| formula | symmetry | functional | result |
|---|---|---|---|
| Tl2MnZr2S6 | C2/m, monoclinic | r²SCAN+rVV10 | net magnetic moment 0.0 μB per atom |
| AgGaAt4 | I-4, tetragonal | r²SCAN+rVV10 | electron mass (in the ab plane) 0.25 m_e; electron mass (along c) 0.29 m_e |